Computed values

We ran RPBE ΔSCF on r2SCAN+rVV10 geometries on a surface Ru atom (bonded to 9 Ru, and to Si of the adsorbate; 1.2 Å below the adsorbate-free surface's top heavy atom) beside reacted SiCl4 (split into Cl2Si (on O and Ru) and 2 × Cl (on Ru)) on Ru(0001), with a quarter layer of O in hcp hollows (2×2) (coverage 0.99 per nm²) (remark: its lab check passed, but had no case like this; other products may be lower) and found that its Ru 3d5/2 core-level binding energy relative to EF (calibrated against one experimental peak) is 279.71 eV and its XPS chemical shift of Ru 3d5/2 from the substrate component is -0.29 eV. We ran PBEsol on oxygen-deficient, aluminum-doped HfO2 in the tetragonal P42/nmc structure (compensating vacancies on 1.56% of O sites, dopants on 6.25% of cation sites and filling one by one the adjacent cation layers stacked along b of the polar cell) (Hf30Al2O63 cell at its equilibrium lattice parameters) (remark: the same calculation in r2SCAN+rVV10 missed its lab check) and found that its relative energy (polar Pca2_1 phase = 0) is 17.8 meV per formula unit. We ran r2SCAN ΔSCF on a Si atom (bonded to 3 O at 1.66 to 1.72 Å and 1 Mo at 2.63 Å; 2.3 Å into the amorphous SiO2 from the electrode's outer plane) in a stack of amorphous SiO2 between Mo(110) electrodes with 1.8 more O per nm² (remark: atoms' shifts narrowly missed their lab check; one small model of the interface; the stack has a lower, rebuilt form; the shift's zero is unsure by a few tenths of an eV; the frozen core made Si's shifts 12% too large in test molecules) and found that its Si 2p core-level shift with respect to the mean binding energy in a-SiO2 3–5.5 Å from the metal is -1.66 eV. When the mean line of the regular Si atoms inside the Si in a stack of Al2O3/SiO2 on a (001)-oriented silicon substrate is calculated with PBEsol ΔSCF on HSE06 geometries (remark: one small model of the interface), the Si 2p core-electron binding energy (CEBE) from the Si VBM, with one-line calibration to experiment is 99.60 eV. When a Ga atom (bonded to 4 O; 2.85 Å from the defect) at an O vacancy holding one H (charge +1; as H on metal; the missing O was bonded to 1 In and 2 Zn; nearest metals Zn at 2.0 Å, In at 2.1 Å, Zn at 2.3 Å, Ga at 2.8 Å and Ga at 3.0 Å) in amorphous InGaZnO4 is calculated with HSE06 on r2SCAN geometries (remark: such values missed their lab check; a learned potential made the glass), the ⁷¹Ga quadrupole coupling constant (C_Q) is 16.8 MHz. We ran HSE06 + transition-state theory with a kT/h prefactor on a Si dangling bond (backed by two Si and one Ge, a model of the Pb1 centre) near the interface of SiO2 on Si0.75Ge0.25(001) strained to Si (1.0 Å into the Si0.75Ge0.25 from interface 1, total charge +1, reaction: Si-H + H in a bond of the channel → bare Si + H2) (remark: one path at one site in one model; the H2 is bound to the site; the reactants have a lower arrangement; this method missed its lab check) and found that its log10(k_forward [s⁻¹]), ZPE included, at 125 °C is 5.2 and its log10(k_forward [s⁻¹]), ZPE included, at 400 °C is 8.6. When bis(cyclopentadienyl)dihydridomolybdenum adsorbed on a full inhibitor layer of acetic acid (bound by AcOH + OH* → C2H3O2* + H2O; 5.4 per nm²), less one molecule per cell, on OH-terminated amorphous Al2O3 (7.2 OH nm⁻²) (surface cell area 1.11 nm²) is calculated with optB88-vdW//r2SCAN+rVV10 (remark: not checked against measurements; one patch of a glass that a learned potential made; the reference layer relaxed to a lower form; the slab has a lower form), the molecular adsorption energy (negative if bound) is -0.98 eV. When an unsupported 6-cation-layer ZrO2 (001) slab cleaved from the monoclinic P21/c phase (NH3 uptake: 2 per 27 Å² per face) is calculated with r2SCAN+rVV10 (remark: not checked against measurements; the lowest empty level may be a vacuum state; sensitive to the arrangement of H; the k-mesh can miss a band edge), the average electron affinity (EA) of the top and bottom surfaces is 0.58 eV and the computed E_gap (counting any surface states) is 3.9 eV. We ran r2SCAN on Ce-substituted HfO2 with the tetragonal P42/nmc structure and an Ce cation fraction of 6.25% (εxx = εyy = +2% referred to the polar phase's (111) plane, this phase's own lowest-energy orientation, one SQS realization, Hf30Ce2O64) (remark: not checked against measurements; the tetragonal cell is distorted, and is tetragonal only on average) and found that its short lattice constant of the pseudocubic cell is 5.098 Å, its intermediate pseudocubic lattice parameter is 5.132 Å and its pseudocubic long-axis length is 5.240 Å. We ran r2SCAN on polar orthorhombic (Pca21) HfO2 with Ba on 3.12% of the cation sites and compensating vacancies on 1.56% of the O sites ((001) film at -1% biaxial strain, one quasi-random Hf31BaO63 cell, uniform polarization reversal through the tetragonal structure) (remark: the same calculation in r2SCAN+rVV10 missed its lab check; real films switch at far lower fields) and found that its intrinsic coercive field for forward switching, from the steepest slope of the energy path is 17.1 MV/cm and its Ec,int from the path's maximum slope, backward direction is 9.4 MV/cm. When β-RhBi2 (r2SCAN-optimized geometry with lattice parameters a < b < c) is calculated with PBEsol + Boltzmann transport with a constant relaxation time (remark: the same calculation in r2SCAN missed its lab check on Hall coefficients for a constant mean free path; without dispersion, so weakly bound layers or chains may lie too far apart; a component's sign depends on the scattering that is assumed), the ordinary Hall effect (OHE) coefficient averaged over orientations at 295 K (weak field, negative for electrons) is 5.64 ×10⁻¹⁰ m³/C. We ran r2SCAN ΔSCF on the O atom (of those within 4 Å) whose 1s level changes most at an O vacancy (charge +2) in amorphous In-Zn oxide (In:Zn = 1:3) (remark: not checked against measurements; a learned potential made the glass; some sites include a lasting rearrangement of the glass) and found that its O 1s XPS BE shift variability between sites (1 SD, n = 16) is 0.38 eV.